DFT results

Formula & System & Functional & Remark & Result \\
\hline
Nb on W's site beside N on S's site in free-standing monolayer 2H-WS2 & - & HSE06 & such sites, shapes and spins missed their lab check & net spin magnetic moment (q = 0) 0.0 Bohr magnetons; Nb–N bond length to the nearest neighbor (q = 0) 2.00 angstrom; q_Bader(Nb), charge state 0 1.82 e; N–W bond length to the nearest neighbor (q = 0) 1.98 angstrom; q_Bader(N), charge state 0 -1.27 e; net spin magnetic moment (q = -1) 1 Bohr magnetons \\
near-interface dangling-bond defect on a Si atom bonded to three C atoms, in SiO2 on the polar (0001)/(000-1) surfaces of 4H-SiC & in the 4H-SiC, 0.8 Å away from interface 1 with SiO2, Si face (0001) & HSE06 & one site in one model & total spin magnetisation in charge state +1 0.00 Bohr magnetons; Si–C bond length, the shortest bond of the Si atom, in charge state +1 1.813 angstrom; atomic charge of Si in the intrinsic atomic orbital basis, charge state +1 1.18 e \\
Mo vacancy near the interface of h-BN on monolayer MoS2 & 3.1 Å into the 2D MoS2 monolayer from interface 2, 6 S nearest neighbours & HSE06+D3(BJ) & one site in one model; the carrier is trapped on other atoms nearby; a broken-symmetry spin state & total spin magnetisation in charge state -1 1 Bohr magnetons; minimum S–S distance across the vacancy (q = -1) 2.03 angstrom; peak single-atom spin from Hirshfeld population analysis, on Mo, in the -1 charge state 0.56 Bohr magnetons \\
O vacancy near the amorphous HfO2/amorphous InGaZnO4 interface & mixed Ga/In/Zn coordination (1/2/1), 2.8 Å inside a-InGaZnO4 from interface 2 & HSE06 & one site in one model & total spin magnetisation in charge state 0 0.00 Bohr magnetons; shortest Ga-In distance across the vacancy in charge state 0 3.06 angstrom \\
near-interface H interstitial at Al2O3 on Al0.25Ga0.75N(0001) & 3.8 Å inside the amorphous Al2O3 from interface 1, where it meets the Ga face (0001) of Al0.25Ga0.75N, charge +1 geometry bonded to 1 O, charge -1 geometry bonded to 2 Al & HSE06 & one site in one model; its depth differs with its charge & total spin magnetisation in charge state +1 0.00 Bohr magnetons; H–O bond length, the shortest bond of the H atom, in charge state +1 0.955 angstrom; atomic charge of H in the intrinsic atomic orbital basis, charge state +1 0.38 e \\
pristine free-standing hexagonal SiO2 bilayer with one Cl atom on it & atom at the site where it lands & RPBE-D3(0) on r2SCAN+rVV10 geometries & - & net magnetic moment 1 Bohr magnetons \\
free-standing 1T-ZrSe2 monolayer with F at the Se site & - & HSE06 & a carrier spreads over the cell; such sites, shapes and spins missed their lab check & net spin magnetic moment (q = 0) 1 Bohr magnetons; F–Zr bond length to the nearest neighbor (q = 0) 2.34 angstrom; q_Bader(F), charge state 0 -0.85 e \\
substrate-free 1L 2H-WSe2 containing an intralayer Ti interstitial & - & HSE06 & the same atoms are lower as another defect; such sites, shapes and spins missed their lab check & net spin magnetic moment (q = -1) 1 Bohr magnetons; Ti–Se bond length to the nearest neighbor (q = -1) 2.45 angstrom; q_Bader(Ti), charge state -1 1.38 e; net spin magnetic moment (q = -2) 0.0 Bohr magnetons; Ti–Se bond length to the nearest neighbor (q = -2) 2.46 angstrom; q_Bader(Ti), charge state -2 1.41 e \\
Al on In's site with added H near the interface of amorphous HfO2 on amorphous In2O3 & 3.0 Å into the amorphous In2O3 from interface 1 & HSE06 & one site in one model & total spin magnetisation in charge state +2 1 Bohr magnetons; peak single-atom spin from Hirshfeld population analysis, on O, in the +2 charge state 0.53 Bohr magnetons \\
V_O + S near the interface of a-HfO2 on a-InGaZn4O7 & 0.6 angstroms inside the InGaZn4O7 (amorphous) from interface 1 & HSE06 & one site in one model & total spin magnetisation in charge state +4 0.00 Bohr magnetons; S–O bond length, the shortest bond of the S atom, in charge state +4 1.598 angstrom; atomic charge of S in the intrinsic atomic orbital basis, charge state +4 0.96 e \\
Si4O5N2/Si(001) interface with a nearby oxygen vacancy & within a-Si4O5N2, 1.5 Å beyond interface 1, first shell of 2 Si & HSE06 & one site in one model & total spin magnetisation in charge state 0 0.00 Bohr magnetons; minimum Si–Si distance across the vacancy (q = 0) 2.43 angstrom \\
normal Si-Si bond close to the Si(001)/SiO2 interface in model 2 & Si side of interface 1, 1.9 Å in, 2×O + 2×Si bonding & HSE06 & one site in one model & total spin magnetisation in charge state 0 0.00 Bohr magnetons; minimum Si–Si distance across the vacancy (q = 0) 2.44 angstrom \\
H_i point defect near the interface of a-SiO2 on a-InGaZnO4 & d = 1.9 Å from interface 2 into a-InGaZnO4, bonding: 1 O (q = +1), 1 O (q = -1) & HSE06 & one site in one model & total spin magnetisation in charge state +1 0.00 Bohr magnetons; H–O bond length, the shortest bond of the H atom, in charge state +1 0.985 angstrom; atomic charge of H in the intrinsic atomic orbital basis, charge state +1 0.39 e \\
threefold-coordinated Si atom bonded to two Si and one O, close to the interface of ZrO2/SiO2 on Si(001) & 0.6 Å deep in Si, interface 1, top SiO2/Si(001) interface & HSE06 & one site in one model & total spin magnetisation in charge state +1 0.00 Bohr magnetons; Si–O bond length, the shortest bond of the Si atom, in charge state +1 1.606 angstrom; atomic charge of Si in the intrinsic atomic orbital basis, charge state +1 0.85 e \\
V_N near the SiO2/Si3N4 interface & within a-Si3N4, 5.8 Å beyond interface 1, first shell of 3 Si & HSE06 & one site in one model & total spin magnetisation in charge state +3 0.00 Bohr magnetons; minimum Si–Si distance across the vacancy (q = +3) 2.36 angstrom \\
Br substituting for Se in free-standing monolayer 2H-MoSe2 & - & HSE06 & such sites, shapes and spins missed their lab check & net spin magnetic moment (q = -1) 2 Bohr magnetons; Br–Mo bond length to the nearest neighbor (q = -1) 2.69 angstrom; q_Bader(Br), charge state -1 -0.49 e \\